First-principles data

According to r2SCAN, vanadium replacing germanium in zinc-blende GeSi (ordered approximant, q = -1 defect with 2 unpaired e⁻) has a diagonal element of the isotropic on-site force-constant matrix of V of 12.3 eV/Å².

According to r2SCAN, vanadium on a lattice site in cubic diamond (C) (charge-neutral, 1 unpaired spin) (remark: rough, as its electronic state depends on the k-points) has an on-site IFC of V (softest axis) of 33.3 eV/Å², a V self-force constant in the principal direction of intermediate stiffness of 34.7 eV/Å² and an on-site force constant of V along the stiffest direction of 39.4 eV/Å².

At the HSE06 level, vanadium replacing aluminum in 2H-AlN (neutral charge state, spin magnetic moment 2 μ_B) shows an on-site IFC of V (softest axis) of 16.0 eV/Å², a V self-force constant in the principal direction of intermediate stiffness of 22.6 eV/Å² and an on-site force constant of V along the stiffest direction of 22.6 eV/Å².

According to HSE06, vanadium replacing silicon in 4H-SiC (+1 charged defect on a quasi-cubic Si site of the 4H lattice) (remark: from a small supercell, whose images affect the defect strongly) has an on-site IFC of V (softest axis) of 25.0 eV/Å², a V self-force constant in the principal direction of intermediate stiffness of 29.2 eV/Å² and an on-site force constant of V along the stiffest direction of 29.2 eV/Å².